Simulation summary

ZrSi2 (zirconium disilicide) (space group Cmcm), free-standing 0.42 nm diameter [001] nanowire, 3 atoms per repeat, as ZrSi2 by RPBE on rescaled r²SCAN geometries (remark: this method missed its lab check on elements' work functions) → work function 3.85 eV
pristine titanium (0001) substrate, surface Ti atom (bonded to H and 9 Ti, and to N of the adsorbate; 0.1 Å above the adsorbate-free surface's top heavy atom) beside the adsorbed product of the step N2H4 → NHNH2* + H* (N2H4 dissociates at a bond to H), coverage 0.84 per nm² by r²SCAN ΔSCF on r²SCAN+rVV10 geometries (remark: its lab check passed, but had no case like this; the product may have lower forms) → core-level Ti 2p3/2 binding energy (from the Fermi level, calibrated to one measured line) 453.84 eV, core-level Ti 2p3/2 binding-energy shift (relative to the substrate's own line) 0.11 eV, initial-state part of the Ti 2p3/2 shift (relative to the substrate's own line) 0.22 eV, final-state (screening) part of the Ti 2p3/2 shift (relative to the substrate's own line) -0.11 eV
monoclinic HfO2 (space group P21/c), Sc on Hf's site next to a vacancy of O, charge +2, spin 1/2, on the O site with 3 Hf at a mean 2.08 Å, about C1 symmetry, nucleus: Hf with 6 O at 2.02 to 2.22 Å, 3.61 Å from the atom with the most spin by PBEsol on HSE06 geometries (remark: the isotropic part lacks core polarization) → isotropic ¹⁷⁷Hf hyperfine coupling a -5.15 MHz, axial ¹⁷⁷Hf hyperfine coupling b (A∥ = a + 2b) 0.20 MHz
a-InGaO (In:Ga = 2:1), O atom (bonded to 2 In and 1 Ga; 2.40 Å from the defect) at interstitial H (charge -1; as a hydroxyl; nearest metals In at 2.6 Å, In at 2.6 Å, Ga at 2.8 Å, Ga at 2.9 Å and In at 2.9 Å) by HSE06 on r²SCAN geometries (remark: such values missed their lab check; a learned potential made the glass; it may ionize in a larger cell; metals trap two of the electrons, and in HSE06 such forms are almost never as stable as charge +1; includes a lasting rearrangement of the glass) → quadrupole coupling C_Q of ¹⁷O 3.45 MHz
polar o-phase (Pca21) Hf0.5Zr0.5O2 (100) film with 6 layers of metal ions and vacuum on both sides, polar axis c, Hf and Zr in alternate planes, 1×2 cell, bare, doped with 2 Lu for Hf and 1 O vacancy per 51 Å² cell, dopants in the outermost cation layer at the face with the lower vacuum level before doping by one-shot HSE06 on r²SCAN+rVV10 orbitals and geometries (remark: not checked against measurements; the doped film is only metastable) → solution energy (taking up bixbyite Lu2O3 and giving off monoclinic HfO2) 0.232 eV per Lu
zinc blende aluminum antimonide, Sr(Al) by DD-RSH-CAM (remark: this method missed its lab check) → highest stable charge 1 e, lowest stable charge -1 e
gas-phase reaction Zn(Me-amd)2 → Zn(Me-amd) + Me-amd, Me-amd: N,N'-dimethylacetamidinato by a collision-limit estimate on ωB97M(2)//PBE0-D3(BJ) (remark: not checked against measurements) → log10 of an upper bound on the high-pressure rate constant in s⁻¹ (200 °C) -19.8, log10 of an upper bound on the high-pressure rate constant in s⁻¹ (300 °C) -12.7, log10 of an upper bound on the high-pressure rate constant in s⁻¹ (400 °C) -7.7
diamond cubic silicon (space group Fd-3m), Zn(Si)-Cr(i) complex, charge 0, spin 2, about Cs symmetry, nucleus: Zn with 4 Si at 2.28 to 2.53 Å and 1 Cr at 2.45 Å, part of the defect, 2.45 Å from the atom with the most spin by r²SCAN on HSE06 geometries → quadrupole coupling eQVzz/h of ⁶⁷Zn -38.4 MHz, net spin on the atom (in its Voronoi cell) -0.025 electrons